First-principles data

Formula & Method & Remark & Result \\
\hline
reaction Ru(C2H5)(Cp)* → Ru(C2H5)* + (Cp)* on Ru(0001) & harmonic transition-state theory on optB88-vdW//rev-vdW-DF2 & the same calculation in rev-vdW-DF2 missed its lab check on barriers & log10 of the rate constant of the forward reaction in s⁻¹ at 200 °C 10.2; log10 of the rate constant of the forward reaction in s⁻¹ at 300 °C 10.9; log10 of the rate constant of the forward reaction in s⁻¹ at 400 °C 11.3; base-10 logarithm of the per-site reverse rate constant in s⁻¹ at 300 °C and unit coverages 4.9 \\
decomposition of adsorbed Mo(NH$_2$)(CO)$_4$ to adsorbed Mo(NH$_2$)(CO)$_3$ and CO over the Mo/N-terminated (001) surface of β-Mo$_2$N & harmonic transition-state theory on r²SCAN+rVV10//rev-vdW-DF2 & the same calculation in rev-vdW-DF2 missed its lab check on barriers & log10 of the rate constant of the forward reaction in s⁻¹ at 200 °C 12.1; log10 of the rate constant of the forward reaction in s⁻¹ at 300 °C 12.4; log10 of the rate constant of the forward reaction in s⁻¹ at 400 °C 12.6; base-10 logarithm of the per-site reverse rate constant in s⁻¹ at 300 °C and unit coverages 9.4 \\
the reaction Si3H8* → SiH3SiHSiH3* + H* on Si-terminated TiSi(210) (axes b < c < a) & harmonic transition-state theory on RPBE//rev-vdW-DF2 & an adsorbate has partly split; it probably has a faster way to split & log10 of the rate constant of the forward reaction in s⁻¹ at 200 °C 7.7; log10 of the rate constant of the forward reaction in s⁻¹ at 300 °C 8.7; log10 of the rate constant of the forward reaction in s⁻¹ at 400 °C 9.4 \\
the reaction Mo(EtCp)2* → Mo(cyclo[C(CHCH3)CHCHCHCH])(EtCp)* + H* on Mo(110) & harmonic transition-state theory on r²SCAN+rVV10//rev-vdW-DF2 & the same calculation in rev-vdW-DF2 missed its lab check on barriers & log10 of the rate constant of the forward reaction in s⁻¹ at 200 °C 7.9; log10 of the rate constant of the forward reaction in s⁻¹ at 300 °C 8.8; log10 of the rate constant of the forward reaction in s⁻¹ at 400 °C 9.5; base-10 logarithm of the per-site reverse rate constant in s⁻¹ at 300 °C and unit coverages 2.9 \\